Calculated properties

PBEsol run on In4Ga2Sb3As3 [P-4m2] finished: formation enthalpy = -0.12 eV/atom